r2SCAN-D4/SMD//B3LYP-D4 gives the bond-cleaving attack of HF, accompanied by HCl, on the Si–N bond of the Si3N4 cluster model Si(NH2)(OH)2-NHSiH3 in water (associative reaction path, 1 M etchant as a preformed complex, 3 added explicit waters) (remark: this method missed its lab check) a complexation free energy at 25 °C (reactant complex minus separated reactants) of -34.7 kJ/mol, an activation free energy ΔG‡ from the isolated reactants to TS1 at 25 °C (H transfer with formation of the Si-F bond) of -18.5 kJ/mol, a Gibbs free energy of the first intermediate (adduct) relative to the separated reactants at 25 °C of -52.3 kJ/mol, a Gibbs free energy change from the separated reactants to the second intermediate, an adduct, at 25 °C of -81.8 kJ/mol and a relative Gibbs energy of the post-reaction complex (25 °C, separated reactants as zero) of -106.9 kJ/mol.
PBE0-D3(BJ)/SMD//B3LYP-D4 gives the aqueous cleavage of the Si-O bond of Si(CH3)2(OH)-OSiH3 (a cluster model of a low-k organosilicate) by HF with HCl (3 further explicit waters, etchant at 1 mol/L, its parts already together, associative path) (remark: this method missed its lab check) a complexation free energy at 25 °C (reactant complex minus separated reactants) of 13.3 kJ/mol, an activation free energy ΔG‡ from the isolated reactants to TS1 at 25 °C (H transfer with formation of the Si-F bond) of 70.8 kJ/mol, a Gibbs free energy of the first intermediate (adduct) relative to the separated reactants at 25 °C of 63.2 kJ/mol, a relative Gibbs energy of TS2 (hydrogen transfer, 25 °C, separated reactants as zero) of 69.3 kJ/mol, a Gibbs free energy change from the separated reactants to the second intermediate, an adduct, at 25 °C of 65.2 kJ/mol and a relative Gibbs energy of the post-reaction complex (25 °C, separated reactants as zero) of -0.8 kJ/mol.
PBE0-D3(BJ)/SMD//B3LYP-D4 gives the aqueous oxidation of the Si-H bond of SiH(GeH3)2-H (a cluster model of SiGe) by H2O2 with NH3 (3 further explicit waters, etchant at 1 mol/L, its parts already together, multistep oxidation) (remark: this method missed its lab check) a complexation free energy at 25 °C (reactant complex minus separated reactants) of 24.9 kJ/mol, an activation free energy ΔG‡ from the isolated reactants to TS1 at 25 °C (H transfer with formation of the Si-O bond) of 60.7 kJ/mol, a ΔGIM relative to the sum of the isolated reactants (adduct intermediate, T = 25 °C) of 51.5 kJ/mol, a Gibbs energy at 25 °C of the 2nd TS (forming bond H–O, breaking bonds Si–H and O–O) minus that of the separated reactants of 100.4 kJ/mol and a relative Gibbs energy of the post-reaction complex (25 °C, separated reactants as zero) of -386.1 kJ/mol.
ωB97M-V/SMD//B3LYP-D4 gives the aqueous cleavage of the Hf-O bond of Hf(OH)F2-OHf(OH)3 (a cluster model of HfO2) by F⁻ (3 further explicit waters, etchant at 1 mol/L, a path on which the metal first binds the new group) (remark: this method missed its lab check; includes the metal's uptake of water; the metal may hold too few waters; forms with a further bridge, which can be much lower, were left out) a complexation free energy at 25 °C (reactant complex minus separated reactants) of -87.6 kJ/mol, a ΔG_TS1 relative to the sum of the isolated reactants (Hf–F bond making, T = 25 °C) of -75.8 kJ/mol, a G(intermediate) − G(separated reactants) at 25 °C (bond intact, new non-aqua ligand on the metal) of -163.8 kJ/mol, a Gibbs energy of the Hf–O cleavage transition state (TS2) at 25 °C measured from the reactants at infinite separation of -91.9 kJ/mol and a relative Gibbs energy of the post-reaction complex (25 °C, separated reactants as zero) of -112.6 kJ/mol.
ωB97M-V/C-PCM//B3LYP-D4 gives H2O2/HF oxidation of the Ge-H bond in the SiGe cluster model Ge(SiH3)3-H, in water (extra explicit H2O: 3, etchant: 1 M and preassociated, oxidation: single-step) (remark: this method missed its lab check) a complexation free energy at 25 °C (reactant complex minus separated reactants) of 40.9 kJ/mol and a relative Gibbs energy of the post-reaction complex (25 °C, separated reactants as zero) of -330.0 kJ/mol.
r2SCAN-D4/SMD//B3LYP-D4 gives the aqueous-phase reaction of HF2⁻ with Ge(OH)2F-GeH3 (Ge cluster model) that breaks the Ge-Ge bond (3 additional explicit H₂O, etchant at 1 mol L⁻¹, associative reaction path) (remark: this method missed its lab check) a complexation free energy at 25 °C (reactant complex minus separated reactants) of 12.4 kJ/mol, a Gibbs free energy of the first intermediate (adduct) relative to the separated reactants at 25 °C of 0.8 kJ/mol, a ΔG(TS2) vs. separated reactants (Ge–F formation, 2 H transfers, 25 °C) of 55.1 kJ/mol, a Gibbs free energy change from the separated reactants to the second intermediate, an adduct, at 25 °C of 20.1 kJ/mol, a ΔG(TS3) vs. separated reactants, Ge–Ge bond breaking, T = 25 °C of 118.3 kJ/mol and an INT3 free energy at 25 °C referenced to infinitely separated reactants (after bond scission, with a new group on the reaction center) of 102.0 kJ/mol.
r2SCAN-D4/SMD//B3LYP-D4 gives aqueous-phase Si–N bond breaking by HF in silicon nitride modeled by the SiF3-N(SiH3)2 cluster (microsolvated with 1 extra H2O, 1 mol·L⁻¹ etchant, associative (via adduct)) (remark: this method missed its lab check) a complexation free energy at 25 °C (reactant complex minus separated reactants) of 24.6 kJ/mol, an activation free energy ΔG‡ from the isolated reactants to TS1 at 25 °C (H transfer with formation of the Si-F bond) of 30.4 kJ/mol, a Gibbs free energy of the first intermediate (adduct) relative to the separated reactants at 25 °C of 26.3 kJ/mol, a relative Gibbs energy of TS2 (hydrogen transfer, 25 °C, separated reactants as zero) of 56.2 kJ/mol, a Gibbs free energy change from the separated reactants to the second intermediate, an adduct, at 25 °C of -6.8 kJ/mol and a free-energy change at 25 °C on going from the isolated reactants to the third transition state (formation of the Si-O bond) of 7.4 kJ/mol.
ωB97M-V/C-PCM//B3LYP-D4 predicts that the bond-cleaving attack of HF, accompanied by HCl, on the Si–N bond of the Si3N4 cluster model Si(NH2)(OH)2-N(SiH3)2 in water (associative reaction path, 1 M etchant as a preformed complex, 3 added explicit waters) (remark: this method missed its lab check) has a complexation free energy at 25 °C (reactant complex minus separated reactants) of -34.9 kJ/mol, a ΔG_TS1 relative to the sum of the isolated reactants (Si–F bond making, T = 25 °C) of -7.1 kJ/mol, a Gibbs free energy of the first intermediate (adduct) relative to the separated reactants at 25 °C of -39.8 kJ/mol, a relative Gibbs energy of TS2 (hydrogen transfer, 25 °C, separated reactants as zero) of -14.5 kJ/mol, a Gibbs free energy change from the separated reactants to the second intermediate, an adduct, at 25 °C of -64.0 kJ/mol and a Gibbs free energy of TS3 (Si-N bond cleavage) relative to the separated reactants at 25 °C of -54.2 kJ/mol.